Computed values

Within HISS, Mo substituting for Si in 3C-silicon carbide (net spin moment: 1 μB for charge +1, 2 μB for charge 0) (remark: from an extrapolated curve; such barriers missed their lab check, and real ones can be far lower) is found to have a classical hole-capture energy barrier from the crossing of the configuration-coordinate curves, initial charge 0 of 0.76 eV.
Within r2SCAN+rVV10, the band of the O-H stretch of weakly hydrogen-bonded OH bonded to Si (the higher in wavenumber of 2 such; one mode per cell) at the reacting site before the step O-HfBr3* + H → O-HfBr2* + HBr (earlier: HfBr4 binds at O-H and loses Br as HBr) on hydroxylated α-cristobalite SiO2(101) (single silanols, 4.9 OH/nm²) (cell area 1.6 nm²) (remark: not checked against measurements) is found to have an IR intensity per cell with the field normal to the surface of 93 km/mol.
One impact of a neutral 25 eV Ar atom on free-standing single-layer hexagonal BN (normally incident, impact parameters 0.71 Å (B, at the top) and 0.73 Å (N, at the top), 0 K, depth zero at the highest host atom, positive inward, negative outward) was studied in r2SCAN molecular dynamics (remark: one trajectory, not a mean), where its E_kin of the projectile at 81.5 fs equals 0.76 eV and its E_kin of the projectile at 110.1 fs equals 1.09 eV.
The recoil ejection of HF from the surface of initially bare amorphous HfO2 surface modified by 10.0 added HF per nm² (COM kick to HF along the outward normal, 1 F-Hf bond to slab, group's F at depth 1.84 Å from topmost atom, A_cell = 1.19 nm², T = 0 K) was studied in r²SCAN (remark: a learned potential made the glass), where its F–Hf distance (bond to the surface, before recoil) equals 2.50 Å, its length of the group's internal F-H bond before the kick equals 1.03 Å, its net Bader (AIM) charge on the group in the pre-recoil state equals -0.05 e, its net Bader charge of the kicked fluorine atom prior to recoil equals -0.81 e and its mean Bader charge on the bonded Hf neighbors before the kick equals 2.68 e.
Within r²SCAN, Re diffusing by the vacancy mechanism in ruthenium aluminide in Pm-3m, No. 221 (Re_Ru + V_Ru start, lowest-energy pair with Re on the Al site, rich limits from the elemental phases or spontaneous vacancy formation, competing phases ignored) (remark: this method missed its lab check; an upper bound; diffusion in real samples may be far faster) is found to have an Ea for diffusion, equilibrium cv, Ru-rich of 3.84 eV and an Ea for diffusion, equilibrium cv, Al-rich of 2.42 eV.
Ge/NiAl(110) (single adatom, bare surface) was studied in transition-state theory on r2SCAN+rVV10 (remark: this method missed its lab check on barriers), where its hopping rate per path in the easiest direction at 25 °C equals 540000 s⁻¹, its hopping rate per path in the easiest direction at 100 °C equals 1.3e+07 s⁻¹, its hopping rate per path in the easiest direction at 250 °C equals 4.7e+08 s⁻¹ and its hopping rate per path in the easiest direction at 400 °C equals 3.4e+09 s⁻¹.
B substituting for Al paired with Mg substituting for Al in wurtzite aluminum nitride in P63mc, No. 186 (charge +1, spin 1, about Cs symmetry, nucleus: B with 3 N at 1.48 to 1.53 Å, part of the defect, 2.76 Å from the atom with the most spin) was studied in r2SCAN on HSE06 geometries, where its ¹¹B nuclear quadrupole coupling eQV_zz/h equals 3.61 MHz and its Voronoi spin population of the atom equals -0.002 electrons.
Within r2SCAN-D4//ωB97X-D3(BJ), the gas-phase ligand exchange PtCl2(CO)2 + GeH4 → PtHCl(CO)2 + GeH3Cl (remark: not checked against measurements) is found to have a reaction enthalpy ΔHr (298 K) of -34.9 kJ mol⁻¹.
Within LAK ΔSCF on r2SCAN geometries, an In atom (with a share of the trapped electrons; neighbours O at 2.14, 2.19, 2.24 and 2.25 Å; nearest metal In at 2.91 Å; 2.26 Å from the defect) at an O vacancy holding one H (charge -1; as H on metal; the missing O was bonded to 2 In and 2 Zn; nearest metals Zn at 1.7 Å, Zn at 2.0 Å, In at 2.3 Å, In at 2.4 Å and Ga at 3.5 Å) in a-In–Ga–Zn–O with cation ratio In:Ga:Zn = 5:1:3 (remark: not checked against measurements; a learned potential made the glass; it may ionize in a larger cell; metals trap two of the electrons, and in HSE06 such forms are almost never as stable as charge +1; without the cell's charged background, about 0.2 eV higher per unit of positive charge) is found to have a XPS chemical shift ΔEb of the In 3d level relative to its mean in the defect-free film of -0.18 eV.
The band of the bend of SH bonded to Ge and Hf (the lower in wavenumber of 2 such; one mode per cell) at the reacting site after the step S-H* + HfCl4 → S-HfCl3* + HCl on Ge(100)-(2×1), with one SH and one H on each dimer, and every SH on the same side of the row (1.3 nm² cell) was studied in r2SCAN+rVV10 (remark: the product may have lower forms), where its harmonic vibrational frequency equals 569 cm^-1 and its ω_harm (D in place of H) equals 417 cm^-1.
Within PBEsol on HSE06 geometries, Ti substituting for Zr paired with a missing O atom in baddeleyite (zirconium dioxide) (charge 0, spin 1, on the O site with 3 Zr at a mean 2.09 Å, about C1 symmetry, nucleus: O with 4 Zr at 2.13 to 2.31 Å, 6.09 Å from the atom with the most spin) is found to have an a_iso(¹⁷O) of -5.36 MHz, an anisotropic part b of the ¹⁷O hyperfine interaction (A∥ = a_iso + 2b) of -0.55 MHz, an electric quadrupole interaction constant eQV_zz/h of O-17 of -0.94 MHz and a Voronoi spin population of the atom of 0.009 electrons.
Within harmonic transition-state theory on r2SCAN+rVV10//rev-vdW-DF2, the reaction (CH3)2NNH2* → CH3N(CH2)NH2* + H* on Mo(110) precovered with 3.6 PF3 per nm² (1.12 nm² cell) (remark: the same calculation in rev-vdW-DF2 missed its lab check on clean surfaces' barriers; any barrier to entering the layer is left out; may be too fast, as any rise to the separated fragments isn't counted) is found to have a log10 of the reactive sticking probability at 300 °C, assuming no blocking by the layer of 0.0.